DFT results

Compound & Symmetry & Case & Functional & Largest shift of a host atom [Å] \\
\hline
CaMg8Y3 & P3m1 & neutral C interstitial, 36-atom cell & r2SCAN & 0.303 \\